Simulation summary

HSE06 ΔSCF on r²SCAN+rVV10 geometries run on clean (001)-oriented monoclinic HfO2 surface, F atom (bonded to 2 Hf of the surface) of reacted SiF4 (split into F3Si (on Hf and O) and F (on Hf)), coverage 0.95 per nm² (remark: its lab check passed, but had no case like this; the surface is metastable, as it has a lower form; other products may be lower) finished: F 1s binding energy (referenced to the vacuum level of the adsorbate-free surface, calibrated to one measured line) = 690.54 eV